Relaxed structures from a DFT study of a W vacancy near the interface of amorphous Al2O3 on monolayer WSe2

They can include metastable forms and reference structures, such as a clean host or a free molecule. Learned potentials proposed many of the starting structures, and made any amorphous part.

A periodic cell (Al64H8O100Se32W15, charge +1, net moment 3 μB), relaxed in HSE06+D3(BJ):
219
Lattice="13.1978 0 0 0 11.4296 0 0 0 19.3007" pbc="T T T"
Se 0.553 0.873 1.638
Se 7.234 0.876 1.603
Se 10.49 0.878 1.65
Se 2.247 3.653 1.618
Se 5.542 3.664 1.626
Se 7.206 6.534 1.613
Se 8.86 9.44 1.603
Se 12.092 9.46 1.602
Se 3.891 0.803 1.657
Se 8.844 3.72 1.666
Se 12.132 3.752 1.687
Se 0.622 6.58 1.667
Se 3.896 6.575 1.743
Se 10.499 6.584 1.661
Se 5.541 9.417 1.665
Se 2.184 9.455 1.671
W 7.237 8.444 3.249
W 3.889 2.731 3.299
W 7.194 2.746 3.305
W 0.592 2.766 3.314
W 10.492 2.774 3.318
W 2.269 5.506 3.295
W 5.595 5.543 3.292
W 8.846 5.628 3.308
W 12.145 5.64 3.321
W 0.503 8.531 3.281
W 10.49 8.492 3.292
W 5.637 11.333 3.275
W 8.835 11.335 3.285
W 12.131 11.333 3.299
W 2.156 11.357 3.287
Se 2.238 9.394 4.824
Se 5.484 9.375 4.784
Se 3.901 0.786 4.918
Se 10.479 0.857 4.948
Se 0.636 6.586 4.923
Se 3.904 6.551 4.853
Se 7.187 6.573 4.946
Se 8.822 9.42 4.927
Se 0.559 0.87 4.962
Se 7.219 0.852 4.969
Se 2.256 3.659 4.994
Se 5.54 3.669 4.973
Se 8.837 3.717 4.967
Se 12.142 3.734 4.978
Se 10.493 6.596 4.962
Se 12.099 9.453 4.972
H 1.744 11.103 7.134
H 1.442 8.28 7.251
H 9.564 6.278 7.503
O 12.351 0.597 7.694
H 7.446 8.482 7.773
O 6.974 9.329 7.791
O 9.729 10.273 7.771
O 1.493 10.486 7.825
O 1.416 2.199 7.902
O 9.473 5.438 7.948
O 1.354 7.654 7.979
Al 10.641 0.399 8.085
O 6.882 6.107 8.136
O 4.243 7.495 8.101
O 9.115 1.136 8.222
O 6.623 0.42 8.291
O 11.697 3.266 8.341
O 7.09 3.377 8.314
O 12.042 6.034 8.326
O 12.164 8.985 8.346
O 4.304 1.924 8.383
Al 8.045 10.872 8.381
Al 12.988 2.181 8.464
O 4.41 4.716 8.512
Al 5.328 8.923 8.497
O 4.233 10.291 8.604
Al 13.014 10.581 8.624
Al 5.395 3.283 8.707
Al 12.895 7.403 8.727
Al 10.947 4.76 8.838
Al 7.957 4.95 8.821
Al 5.38 6.293 8.891
Al 5.066 0.402 8.978
Al 2.752 7.328 9.029
Al 2.631 2.006 9.065
Al 8.283 2.338 9.113
Al 10.591 9.441 9.06
Al 2.469 10.27 9.389
O 9.334 3.702 9.539
O 11.372 11.026 9.654
O 2.299 5.843 9.818
O 5.937 7.993 9.823
O 9.791 8.195 9.886
O 2.723 0.476 10.005
O 0.745 10.086 10.044
O 8.392 10.462 10.105
O 13.166 1.722 10.222
Al 3.598 4.612 10.161
O 2.908 8.66 10.211
O 2.479 3.185 10.402
O 5.299 3.355 10.517
O 0.121 7.409 10.476
O 7.746 1.712 10.631
O 4.909 5.888 10.633
O 5.111 0.606 10.718
O 7.604 5.002 10.655
O 10.663 5.496 10.652
Al 1.021 5.96 11.109
Al 8.559 8.946 11.128
Al 11.968 0.718 11.161
Al 9.246 4.435 11.241
O 0.075 4.438 11.259
Al 10.716 7.24 11.29
Al 8.573 0.265 11.444
Al 13.194 9.194 11.387
Al 6.156 1.788 11.529
Al 0.921 2.776 11.496
Al 5.769 7.656 11.501
Al 6.019 4.725 11.571
Al 3.534 0.59 11.653
O 10.251 0.918 11.652
O 11.474 8.844 11.71
O 9.101 7.437 11.977
Al 3.006 8.644 12.002
O 6.926 8.912 12.013
O 10.45 3.464 12.159
Al 11.741 4.703 12.173
O 12.644 10.819 12.244
O 3.611 10.341 12.388
O 7.075 0.413 12.542
O 1.881 1 12.522
O 2.058 6.182 12.453
O 1.325 8.841 12.544
O 9.094 10.078 12.485
O 12.569 1.832 12.633
O 6.61 3.259 12.622
O 6.452 6.341 12.617
O 4.402 7.778 12.625
O 11.686 6.454 12.656
O 4.321 1.867 12.781
O 1.815 3.442 13.047
O 4.541 4.745 13.009
O 8.746 5.087 13.105
Al 8.109 6.727 13.148
Al 10.852 9.994 13.069
Al 10.603 1.912 13.219
Al 0.336 0.497 13.463
Al 7.39 9.642 13.595
Al 2.664 5.093 13.691
O 8.745 2.188 13.775
Al 7.946 3.741 13.843
O 12.241 4.268 13.823
Al 5.023 6.444 13.786
Al 2.758 1.95 13.867
Al 5.212 3.191 13.893
O 10.827 0.074 14.04
Al 7.52 0.989 14.122
Al 3.969 10.374 14.113
Al 11.832 7.062 14.281
O 7.913 8.021 14.335
Al 1.203 8.969 14.279
Al 0.512 3.545 14.356
O 11.005 8.683 14.368
O 5.601 9.96 14.596
O 0.519 10.546 14.691
O 3.346 0.453 14.838
O 0.956 1.853 14.833
O 6.58 4.291 14.83
O 3.596 6.177 14.812
O 2.904 9.098 14.82
O 7.947 10.867 14.777
O 6.157 1.798 14.906
O 3.682 3.19 14.93
O 0.238 7.642 14.929
O 11.012 2.311 14.977
O 1.438 4.902 15.011
Al 11.245 4.055 15.316
O 5.881 6.93 15.427
O 11.141 5.942 15.473
Al 10.662 0.64 15.72
O 9.473 4.176 15.946
Al 7.598 7.633 16.072
Al 10.597 8.939 16.107
O 12.851 3.604 16.235
Al 4.434 6.427 16.319
O 9.001 1.195 16.419
Al 5.799 10.155 16.368
O 12.267 0.505 16.531
Al 6.663 4.7 16.524
O 9.443 7.7 16.512
O 9.953 10.466 16.524
Al 0.227 10.567 16.511
Al 8.266 10.91 16.523
Al 3.239 0.528 16.605
Al 0.284 1.837 16.616
Al 3.066 8.963 16.631
Al 6.112 1.767 16.675
Al 3.663 3.493 16.686
Al 0.936 4.827 16.688
Al 9.696 5.929 16.667
Al 0.219 7.806 16.746
O 7.205 9.216 16.8
O 7.806 5.975 16.862
O 12.187 9.069 16.876
O 4.098 10.395 16.931
Al 9.005 2.82 17.011
O 4.895 4.795 16.967
O 1.378 9.171 16.978
O 6.626 0.155 17.065
O 1.535 0.514 17.055
O 4.36 1.875 17.136
O 7.187 3.103 17.233
O 3.785 7.609 17.326
O 2.099 3.698 17.363
O 0.407 6.272 17.452
O 10.529 5.502 18.163
H 11.446 5.793 18.175
H 11.817 2.378 18.341
O 10.237 2.875 18.258
O 12.81 2.182 18.383
H 10.424 3.834 18.401
H 0.018 2.922 18.844

A periodic cell (Al64H8O100Se32W15), relaxed in HSE06+D3(BJ):
219
Lattice="13.1978 0 0 0 11.4296 0 0 0 19.3007" pbc="T T T"
Se 6.005 9.708 1.377
Se 7.532 1.072 1.532
Se 5.83 3.772 1.526
Se 4.193 6.603 1.507
Se 7.471 6.738 1.49
Se 9.241 9.662 1.511
Se 0.873 1.028 1.64
Se 4.154 0.96 1.611
Se 10.808 1.073 1.612
Se 2.517 3.842 1.577
Se 9.132 3.923 1.601
Se 12.423 3.951 1.647
Se 10.802 6.786 1.605
Se 12.444 9.643 1.618
Se 0.923 6.795 1.675
Se 2.65 9.54 1.824
W 5.784 5.699 3.109
W 7.51 8.733 3.051
W 5.917 0.1 3.196
W 9.139 0.104 3.211
W 4.178 2.903 3.234
W 7.487 2.948 3.23
W 9.114 5.835 3.214
W 2.475 0.09 3.309
W 12.42 0.102 3.29
W 0.866 2.944 3.276
W 10.767 2.975 3.268
W 2.562 5.695 3.271
W 12.418 5.835 3.292
W 0.846 8.729 3.318
W 10.779 8.68 3.25
Se 5.702 9.577 4.604
Se 4.15 6.77 4.735
Se 7.37 6.826 4.74
Se 9.059 9.611 4.828
Se 4.216 0.989 4.886
Se 7.505 1.054 4.88
Se 10.741 1.06 4.909
Se 2.538 3.82 4.934
Se 5.818 3.893 4.875
Se 9.099 3.943 4.896
Se 12.414 3.919 4.937
Se 0.917 6.762 4.898
Se 10.732 6.784 4.914
Se 0.845 1.071 4.953
Se 12.364 9.641 4.951
Se 2.426 9.682 5.03
H 1.71 10.376 6.942
H 1.338 7.338 7.065
H 9.489 6.218 7.481
O 12.303 0.547 7.723
H 7.376 8.471 7.712
O 6.898 9.309 7.789
O 9.667 10.24 7.794
O 1.438 10.425 7.88
O 1.338 2.273 7.951
O 9.397 5.394 7.956
O 1.266 7.509 8.017
Al 10.591 0.367 8.117
O 6.804 6.061 8.139
O 4.16 7.446 8.138
O 9.057 1.097 8.238
O 6.568 0.409 8.327
O 7.012 3.337 8.329
O 4.231 1.881 8.407
O 11.592 3.192 8.363
O 11.963 5.969 8.361
O 12.089 8.926 8.385
Al 7.981 10.84 8.387
Al 12.917 2.143 8.483
O 4.334 4.67 8.542
Al 5.263 8.874 8.508
O 4.182 10.244 8.639
Al 12.972 10.511 8.612
Al 5.32 3.238 8.719
Al 10.859 4.698 8.848
Al 7.881 4.909 8.826
Al 12.812 7.34 8.762
Al 5.305 6.243 8.899
Al 5 0.361 8.997
Al 2.553 1.964 9.079
Al 8.201 2.288 9.12
Al 2.673 7.266 9.07
Al 10.522 9.406 9.084
Al 2.399 10.224 9.396
O 9.251 3.66 9.551
O 11.297 10.986 9.68
O 5.883 7.953 9.834
O 2.261 5.787 9.902
O 9.712 8.161 9.906
O 2.652 0.433 10.021
O 0.665 10.077 10.083
O 8.306 10.425 10.12
Al 3.55 4.548 10.206
O 2.816 8.614 10.231
O 13.09 1.69 10.252
O 2.426 3.124 10.45
O 5.227 3.32 10.538
O 0.065 7.368 10.502
O 5.039 0.573 10.74
O 7.679 1.681 10.654
O 7.534 4.965 10.67
O 10.581 5.451 10.674
O 4.861 5.853 10.653
Al 8.472 8.904 11.136
Al 11.895 0.669 11.173
Al 0.953 5.918 11.151
O 0.003 4.398 11.285
Al 9.168 4.387 11.253
Al 10.63 7.198 11.307
Al 13.118 9.16 11.402
Al 8.499 0.223 11.458
Al 6.089 1.749 11.548
Al 0.855 2.736 11.511
Al 5.688 7.6 11.507
Al 5.959 4.686 11.588
Al 3.455 0.557 11.666
O 10.176 0.872 11.672
O 11.399 8.796 11.727
O 9.015 7.396 11.992
Al 2.927 8.614 12.02
O 6.84 8.864 12.031
O 10.372 3.419 12.175
Al 11.662 4.661 12.188
O 12.552 10.773 12.278
O 3.536 10.305 12.408
O 1.798 0.957 12.546
O 1.951 6.154 12.519
O 9.015 10.032 12.497
O 7.001 0.374 12.559
O 6.534 3.222 12.642
O 6.373 6.295 12.642
O 4.319 7.733 12.634
O 1.247 8.812 12.566
O 12.482 1.784 12.664
O 11.6 6.411 12.676
O 4.237 1.828 12.804
O 4.453 4.704 13.021
O 1.733 3.401 13.074
O 8.667 5.045 13.124
Al 10.777 9.954 13.081
Al 10.529 1.865 13.235
Al 8.029 6.685 13.164
Al 0.253 0.455 13.487
Al 7.312 9.596 13.608
Al 2.577 5.048 13.724
O 8.666 2.147 13.789
O 12.159 4.226 13.842
Al 4.937 6.401 13.801
Al 2.676 1.909 13.888
Al 5.13 3.151 13.907
Al 7.873 3.703 13.873
O 10.736 0.029 14.062
Al 7.446 0.945 14.143
Al 3.887 10.336 14.134
Al 11.749 7.02 14.299
Al 1.121 8.926 14.3
Al 0.427 3.5 14.379
O 7.833 7.976 14.351
O 10.923 8.642 14.385
O 5.516 9.917 14.619
O 0.438 10.503 14.714
O 6.494 4.253 14.847
O 3.516 6.131 14.835
O 2.822 9.059 14.841
O 7.868 10.818 14.79
O 3.265 0.414 14.862
O 0.877 1.812 14.859
O 6.079 1.757 14.919
O 3.602 3.153 14.948
O 10.924 2.268 14.996
O 1.354 4.852 15.044
O 0.154 7.6 14.95
Al 11.159 4.011 15.332
O 5.796 6.891 15.444
O 11.055 5.898 15.49
Al 10.579 0.597 15.739
O 9.371 4.137 15.932
Al 7.511 7.59 16.087
Al 10.513 8.898 16.124
O 12.758 3.56 16.257
Al 4.353 6.385 16.34
O 8.906 1.148 16.415
Al 5.713 10.109 16.393
O 12.187 0.465 16.545
Al 6.575 4.658 16.542
O 9.359 7.658 16.525
O 9.869 10.425 16.547
Al 0.144 10.526 16.534
Al 8.179 10.861 16.54
Al 3.157 0.485 16.63
Al 0.21 1.798 16.648
Al 6.029 1.723 16.689
Al 3.576 3.448 16.706
Al 0.844 4.774 16.718
Al 9.604 5.887 16.676
Al 2.98 8.924 16.654
Al 0.135 7.762 16.769
O 7.124 9.173 16.812
O 7.719 5.933 16.872
O 12.102 9.024 16.894
Al 8.918 2.774 17
O 4.807 4.75 16.984
O 1.293 9.126 16.998
O 4.013 10.353 16.951
O 6.542 0.111 17.072
O 1.453 0.464 17.075
O 4.279 1.833 17.15
O 7.105 3.061 17.24
O 3.701 7.569 17.338
O 2.002 3.624 17.371
O 0.325 6.227 17.471
O 10.174 2.821 18.215
O 10.422 5.447 18.173
H 11.332 5.753 18.214
H 11.733 2.31 18.347
O 12.726 2.119 18.404
H 10.355 3.778 18.378
H 13.111 2.845 18.907

A periodic cell (Al64H8O100Se32W15, net moment 2 μB), relaxed in HSE06+D3(BJ):
219
Lattice="13.1978 0 0 0 11.4296 0 0 0 19.3007" pbc="T T T"
Se 7.536 1.064 1.537
Se 5.869 3.839 1.544
Se 4.279 6.713 1.549
Se 7.569 6.722 1.511
Se 5.932 9.602 1.475
Se 9.21 9.651 1.532
Se 4.184 0.99 1.614
Se 0.878 1.085 1.632
Se 10.813 1.084 1.615
Se 2.569 3.878 1.569
Se 9.17 3.924 1.618
Se 12.459 3.977 1.645
Se 10.847 6.801 1.614
Se 12.434 9.679 1.603
Se 0.969 6.835 1.663
Se 2.58 9.637 1.769
W 7.547 8.647 3.123
W 5.93 0.072 3.202
W 9.144 0.111 3.22
W 4.215 2.938 3.235
W 7.51 2.946 3.234
W 2.64 5.746 3.24
W 5.928 5.754 3.168
W 9.178 5.835 3.242
W 2.474 0.144 3.293
W 12.434 0.131 3.285
W 0.908 2.995 3.274
W 10.808 2.984 3.272
W 12.473 5.86 3.287
W 10.801 8.702 3.251
W 0.844 8.783 3.301
Se 5.714 9.545 4.626
Se 4.244 6.872 4.687
Se 7.492 6.792 4.841
Se 9.089 9.621 4.846
Se 4.236 1.004 4.875
Se 7.51 1.046 4.887
Se 0.862 1.118 4.947
Se 10.759 1.071 4.911
Se 2.595 3.885 4.927
Se 5.861 3.906 4.886
Se 9.142 3.925 4.905
Se 12.457 3.951 4.937
Se 0.989 6.808 4.87
Se 10.805 6.805 4.922
Se 12.377 9.673 4.95
Se 2.428 9.724 5
H 1.709 10.384 6.938
H 1.33 7.335 7.057
H 9.482 6.212 7.482
O 12.299 0.541 7.722
H 7.372 8.466 7.717
O 6.892 9.304 7.791
O 9.662 10.236 7.798
O 1.433 10.414 7.875
O 1.331 2.268 7.951
O 9.388 5.388 7.955
O 1.256 7.5 8.011
Al 10.586 0.363 8.118
O 6.795 6.054 8.139
O 4.152 7.439 8.132
O 9.051 1.093 8.238
O 6.562 0.404 8.328
O 7.005 3.331 8.329
O 4.224 1.875 8.405
O 11.583 3.183 8.361
O 11.955 5.96 8.362
O 12.081 8.919 8.384
Al 7.976 10.836 8.387
Al 12.91 2.137 8.482
O 4.326 4.664 8.54
Al 5.255 8.867 8.504
O 4.175 10.238 8.636
Al 12.965 10.504 8.608
Al 5.312 3.233 8.717
Al 10.849 4.689 8.847
Al 7.872 4.903 8.826
Al 12.803 7.332 8.758
Al 5.296 6.237 8.898
Al 4.994 0.355 8.995
Al 2.547 1.959 9.077
Al 8.193 2.282 9.119
Al 2.663 7.259 9.064
Al 10.516 9.401 9.087
Al 2.393 10.217 9.392
O 9.243 3.654 9.55
O 11.292 10.981 9.681
O 5.872 7.946 9.831
O 2.253 5.781 9.898
O 9.703 8.154 9.904
O 2.644 0.426 10.018
O 0.659 10.07 10.079
O 8.3 10.419 10.12
Al 3.541 4.542 10.204
O 2.808 8.607 10.227
O 13.083 1.685 10.252
O 2.419 3.117 10.449
O 5.22 3.313 10.536
O 0.057 7.363 10.499
O 5.03 0.567 10.739
O 7.672 1.676 10.654
O 7.526 4.959 10.67
O 10.573 5.445 10.673
O 4.852 5.846 10.652
Al 0.945 5.912 11.147
Al 8.464 8.898 11.135
Al 11.888 0.663 11.171
Al 9.16 4.381 11.253
O 13.192 4.392 11.283
Al 10.622 7.191 11.305
Al 13.11 9.154 11.399
Al 8.491 0.218 11.457
Al 6.081 1.743 11.546
Al 0.848 2.73 11.509
Al 5.679 7.594 11.504
Al 5.951 4.68 11.587
Al 3.447 0.551 11.664
O 10.168 0.866 11.671
O 11.391 8.79 11.723
O 9.007 7.39 11.991
Al 2.918 8.607 12.016
O 6.832 8.858 12.027
O 10.363 3.413 12.175
Al 11.653 4.655 12.186
O 12.544 10.767 12.276
O 3.526 10.299 12.405
O 1.789 0.951 12.544
O 1.942 6.148 12.515
O 9.006 10.025 12.497
O 6.993 0.366 12.558
O 6.525 3.215 12.642
O 6.364 6.29 12.641
O 4.31 7.727 12.631
O 1.239 8.805 12.563
O 12.473 1.777 12.663
O 11.593 6.405 12.674
O 4.228 1.822 12.803
O 4.444 4.698 13.02
O 1.724 3.394 13.072
O 8.658 5.04 13.123
Al 10.769 9.948 13.079
Al 10.521 1.859 13.233
Al 8.02 6.679 13.162
Al 0.244 0.449 13.486
Al 7.304 9.592 13.603
Al 2.567 5.042 13.722
O 8.657 2.141 13.788
O 12.15 4.221 13.841
Al 4.927 6.396 13.798
Al 2.667 1.903 13.887
Al 5.121 3.145 13.906
Al 7.865 3.698 13.874
O 10.728 0.023 14.061
Al 7.437 0.939 14.141
Al 3.877 10.33 14.132
Al 11.741 7.014 14.298
O 7.822 7.972 14.348
Al 1.112 8.919 14.297
Al 0.418 3.494 14.378
O 10.914 8.635 14.382
O 5.506 9.912 14.615
O 0.43 10.496 14.712
O 6.484 4.247 14.846
O 3.506 6.126 14.832
O 2.813 9.051 14.839
O 7.856 10.812 14.79
O 3.255 0.407 14.86
O 6.07 1.75 14.919
O 0.868 1.805 14.857
O 3.593 3.146 14.947
O 0.145 7.593 14.948
O 10.915 2.263 14.995
O 1.345 4.846 15.042
Al 11.15 4.006 15.33
O 5.785 6.887 15.441
O 11.046 5.892 15.489
Al 10.569 0.59 15.737
O 9.359 4.131 15.927
Al 7.5 7.585 16.084
Al 10.504 8.892 16.121
O 12.749 3.554 16.254
Al 4.343 6.38 16.337
O 8.896 1.142 16.414
Al 5.703 10.104 16.388
O 12.177 0.458 16.543
Al 6.565 4.651 16.541
O 9.348 7.652 16.521
O 9.859 10.419 16.544
Al 0.135 10.519 16.532
Al 8.17 10.855 16.538
Al 3.146 0.478 16.628
Al 0.199 1.792 16.647
Al 6.019 1.716 16.688
Al 3.566 3.441 16.704
Al 0.835 4.768 16.716
Al 9.593 5.882 16.673
Al 2.97 8.917 16.653
Al 0.126 7.756 16.768
O 7.113 9.167 16.812
O 7.707 5.928 16.87
O 12.093 9.018 16.891
O 4.005 10.346 16.949
Al 8.907 2.769 16.997
O 4.797 4.746 16.983
O 1.283 9.12 16.996
O 6.532 0.104 17.074
O 1.443 0.459 17.073
O 4.269 1.826 17.148
O 7.095 3.054 17.238
O 3.69 7.561 17.339
O 1.994 3.62 17.37
O 0.317 6.221 17.469
O 10.162 2.817 18.212
O 10.404 5.444 18.174
H 11.312 5.754 18.223
H 11.716 2.307 18.342
O 12.709 2.117 18.399
H 10.34 3.775 18.379
H 13.091 2.845 18.903

A periodic cell (Al64H8O100Se32W15, charge -1, net moment 1 μB), relaxed in HSE06+D3(BJ):
219
Lattice="13.1978 0 0 0 11.4296 0 0 0 19.3007" pbc="T T T"
Se 6.014 9.658 1.364
Se 9.229 9.581 1.538
Se 4.165 0.923 1.588
Se 7.557 1.017 1.556
Se 10.819 1.014 1.629
Se 5.863 3.724 1.575
Se 2.543 3.784 1.601
Se 9.151 3.862 1.638
Se 4.241 6.581 1.607
Se 7.487 6.674 1.554
Se 10.825 6.715 1.638
Se 12.441 9.581 1.621
Se 0.89 0.959 1.653
Se 12.441 3.893 1.672
Se 0.965 6.728 1.713
Se 2.638 9.468 1.829
W 7.517 8.666 3.123
W 5.894 0.018 3.153
W 9.159 0.03 3.228
W 5.83 5.633 3.178
W 2.523 0.036 3.312
W 12.427 0.034 3.301
W 4.197 2.825 3.252
W 0.886 2.876 3.288
W 7.517 2.873 3.266
W 10.789 2.909 3.295
W 2.603 5.612 3.318
W 9.144 5.768 3.258
W 12.445 5.772 3.32
W 10.8 8.614 3.267
W 0.857 8.699 3.319
Se 5.705 9.434 4.579
Se 7.414 6.748 4.808
Se 4.247 0.909 4.89
Se 7.491 0.941 4.879
Se 0.871 0.996 4.948
Se 10.755 0.989 4.929
Se 5.841 3.799 4.908
Se 9.127 3.866 4.931
Se 4.171 6.602 4.857
Se 0.959 6.716 4.907
Se 10.767 6.725 4.943
Se 9.097 9.545 4.853
Se 2.554 3.725 4.956
Se 12.445 3.852 4.955
Se 2.463 9.617 5.025
Se 12.382 9.583 4.969
H 1.727 10.333 6.922
H 1.324 7.321 7.05
H 9.482 6.203 7.431
H 7.381 8.552 7.616
O 12.321 0.564 7.722
O 6.895 9.372 7.781
O 9.668 10.263 7.791
O 1.452 10.427 7.863
O 1.337 2.309 7.959
O 9.393 5.409 7.955
O 1.258 7.514 8.003
Al 10.599 0.391 8.079
O 6.799 6.076 8.145
O 4.158 7.476 8.138
O 9.066 1.118 8.239
O 7.005 3.36 8.328
O 6.587 0.473 8.364
O 4.229 1.906 8.408
O 11.58 3.195 8.373
O 11.964 5.973 8.38
O 12.088 8.94 8.387
Al 7.989 10.879 8.378
Al 12.917 2.161 8.478
O 4.322 4.697 8.543
Al 5.269 8.899 8.491
O 4.195 10.274 8.642
Al 12.982 10.521 8.591
Al 5.312 3.268 8.705
Al 10.848 4.706 8.842
Al 7.877 4.925 8.821
Al 12.809 7.353 8.752
Al 5.298 6.268 8.889
Al 5.006 0.393 8.998
Al 2.553 1.991 9.077
Al 8.182 2.296 9.108
Al 2.665 7.29 9.056
Al 10.523 9.435 9.08
Al 2.404 10.249 9.381
O 9.239 3.674 9.545
O 11.297 11.011 9.67
O 5.887 7.983 9.823
O 2.262 5.815 9.904
O 9.711 8.189 9.903
O 2.65 0.456 10.017
O 0.667 10.103 10.073
O 8.303 10.451 10.115
Al 3.548 4.573 10.207
O 2.812 8.64 10.22
O 13.09 1.714 10.252
O 2.425 3.148 10.453
O 5.224 3.348 10.531
O 0.065 7.393 10.495
O 4.862 5.883 10.649
O 5.034 0.603 10.743
O 7.685 1.712 10.663
O 7.531 4.986 10.67
O 10.569 5.467 10.673
Al 0.947 5.94 11.145
Al 8.463 8.927 11.125
Al 11.891 0.685 11.156
Al 9.16 4.397 11.245
O 13.192 4.42 11.278
Al 10.621 7.219 11.298
Al 13.116 9.182 11.389
Al 8.496 0.246 11.453
Al 6.091 1.774 11.545
Al 0.848 2.76 11.504
Al 5.682 7.618 11.492
Al 5.958 4.709 11.583
Al 3.45 0.584 11.662
O 10.175 0.888 11.668
O 11.398 8.814 11.723
O 9.006 7.417 11.982
Al 2.925 8.647 12.007
O 6.832 8.885 12.023
O 10.366 3.436 12.169
Al 11.652 4.682 12.18
O 12.549 10.794 12.268
O 3.535 10.331 12.404
O 1.794 0.974 12.544
O 1.936 6.168 12.519
O 9.01 10.05 12.49
O 6.997 0.392 12.556
O 6.528 3.245 12.641
O 6.365 6.317 12.637
O 4.311 7.755 12.62
O 1.246 8.835 12.556
O 12.476 1.803 12.661
O 11.592 6.432 12.668
O 4.227 1.853 12.803
O 4.444 4.726 13.012
O 1.721 3.419 13.07
O 8.661 5.066 13.123
Al 10.772 9.973 13.073
Al 10.526 1.882 13.225
Al 8.022 6.704 13.155
Al 0.246 0.474 13.48
Al 7.306 9.617 13.598
Al 2.565 5.063 13.722
O 8.66 2.166 13.777
O 12.15 4.247 13.835
Al 4.925 6.425 13.79
Al 2.666 1.929 13.887
Al 5.123 3.173 13.901
Al 7.873 3.725 13.883
O 10.733 0.045 14.056
Al 7.444 0.964 14.141
Al 3.881 10.358 14.132
Al 11.739 7.039 14.292
O 7.825 7.996 14.341
Al 1.116 8.944 14.291
Al 0.414 3.516 14.376
O 10.912 8.66 14.377
O 5.509 9.938 14.614
O 0.432 10.521 14.704
O 6.481 4.273 14.843
O 3.505 6.151 14.824
O 2.816 9.079 14.833
O 7.864 10.834 14.782
O 3.26 0.434 14.86
O 0.875 1.831 14.855
O 6.074 1.777 14.914
O 3.594 3.176 14.941
O 0.144 7.619 14.939
O 10.914 2.287 14.984
O 1.343 4.867 15.041
Al 11.147 4.028 15.324
O 5.781 6.918 15.431
O 11.039 5.914 15.477
Al 10.574 0.618 15.732
O 9.347 4.15 15.907
Al 7.5 7.61 16.075
Al 10.504 8.918 16.117
O 12.742 3.576 16.246
Al 4.342 6.404 16.329
O 8.892 1.167 16.394
Al 5.705 10.124 16.391
O 12.185 0.489 16.53
Al 6.562 4.672 16.54
O 9.349 7.676 16.512
O 9.863 10.447 16.539
Al 0.138 10.548 16.526
Al 8.171 10.877 16.535
Al 3.151 0.501 16.629
Al 6.022 1.74 16.685
Al 0.216 1.823 16.655
Al 3.564 3.461 16.701
Al 0.828 4.784 16.715
Al 9.587 5.904 16.661
Al 2.971 8.943 16.65
Al 0.128 7.781 16.762
O 7.12 9.192 16.797
O 7.704 5.953 16.851
O 12.095 9.043 16.88
O 4.006 10.369 16.942
Al 8.907 2.789 16.992
O 4.792 4.768 16.973
O 1.284 9.146 16.982
O 6.534 0.128 17.06
O 1.448 0.476 17.066
O 4.272 1.85 17.14
O 7.096 3.078 17.232
O 1.978 3.61 17.346
O 3.689 7.585 17.326
O 0.326 6.246 17.455
O 10.175 2.823 18.187
O 10.381 5.443 18.155
H 11.265 5.795 18.276
O 12.726 2.121 18.399
H 11.735 2.311 18.352
H 10.347 3.776 18.375
H 13.11 2.794 18.972
